Calculated properties

tetragonal CsKClI in P4/mmm, no. 123 | DFT-r2SCAN | mixing enthalpy with respect to P4/mmm K2ClI and P4/mmm Cs2ClI: 49.58 meV per atom